Calculations on adsorbed SiI2 on Si-terminated tetragonal WSi2(112) with optB88-vdW//rev-vdW-DF2 (remark: the same calculation in rev-vdW-DF2 missed its lab check; a pose with a barely broken bond is lower; some starts fell apart, so it may be short-lived) yield a ΔE_ads (negative for stable adsorption) of -2.43 eV and a formation energy E_f with respect to gaseous HI, SiH4 and H2 of -2.56 eV. With rev-vdW-DF2, we obtain for BH2OC(CH3)(CHC(CH3)(O)) adsorbed on Cu(111) (remark: this method missed its lab check) a ΔE_ads (negative for stable adsorption) of -0.13 eV and a ΔE_form (ref. BH3(g), H2O(g), CH4(g), H2(g)) of 3.42 eV. With optB88-vdW//rev-vdW-DF2, we obtain for NH3 adsorbed on Si-terminated NbSi2(10-12) (remark: the same calculation in rev-vdW-DF2 missed its lab check) a ΔE_ads (negative for stable adsorption) of -0.88 eV. With CCSD(T)-corrected RPA+rSE//r2SCAN+rVV10, we obtain for HBr/α-quartz SiO2(0001), geminal silanol density 9.7 nm⁻² (molecularly adsorbed at 0.70 per nm²) (remark: not checked against measurements) a binding energy to the surface (negative if bound) of -0.22 eV. Calculations on atomic Cl adsorbed on fluorinated α-Al2O3(0001), with 5.1 terminal F and 5.1 bridging F per nm² (0.73/nm² coverage) with rev-vdW-DF2//r2SCAN+rVV10 (remark: not checked against measurements) yield a binding energy to the surface (negative if bound) of -0.58 eV and an Ead referenced to 0.5 Cl2 of 0.84 eV. Calculations on SiF2(CH3)2 adsorbed on the Mo (110) facet with optB88-vdW//rev-vdW-DF2 (remark: the same calculation in rev-vdW-DF2 missed its lab check) yield a ΔE_ads (negative for stable adsorption) of -0.54 eV and a ΔE_form (ref. CH4(g), SiH4(g), HF(g), H2(g)) of -2.98 eV. Calculations on HCl adsorbed on H-terminated Si(111), with one H on each top Si atom (molecularly adsorbed at 0.87 per nm²) with rev-vdW-DF2//r2SCAN+rVV10 (remark: not checked against measurements) yield a binding energy to the surface (negative if bound) of -0.13 eV. With rev-vdW-DF2//r2SCAN+rVV10, we obtain for OH adsorbed on hydroxylated wurtzite ZnO(10-10), with 3.0 terminal OH, 3.0 bridging OH and 3.0 H2O per nm² (coverage 0.75 per nm², intact) (remark: not checked against measurements; the gap nearly closes, so it's sensitive to the cell and method; at best metastable, as a reacted form is lower in r2SCAN+rVV10) a binding energy to the surface (negative if bound) of -1.06 eV. Calculations on further Cl atom added to Ir(111) with an existing Cl coverage of 6.8 atoms nm⁻² (periodic surface cell of 1.03 square nanometres) with optB88-vdW//rev-vdW-DF2 (remark: the same calculation in rev-vdW-DF2 missed its lab check on clean surfaces) yield a ΔE_ads (negative for stable adsorption) of -2.94 eV and a ΔΔE_ads vs. clean surface (positive = weaker binding) of 0.18 eV. With rev-vdW-DF2, we obtain for MoOCl3(ads) on hex. MoSi2(10-11) (Si-term.) (remark: this method missed its lab check; some starts fell apart, so it may be short-lived) a ΔE_ads (negative for stable adsorption) of -3.15 eV and a formation energy ΔEf with respect to solid molybdenum and gaseous HCl, H2O and H2 of -3.57 eV. Calculations on TiCl4 adsorbed on a bare GaN(10-10) slab (molecularly adsorbed at 1.01 per nm²) with HSE06-D3//r2SCAN+rVV10 (remark: not checked against measurements; partly dissociated, with a bond stretched by over 18%) yield a binding energy to the surface (negative if bound) of -3.89 eV. Calculations on pyridine adsorbed on bare monoclinic ZrO2(-111) (molecularly adsorbed at 0.75 per nm²) with RPA+rSE@PBEsol//r2SCAN+rVV10 (remark: not checked against measurements) yield a binding energy to the surface (negative if bound) of -1.45 eV.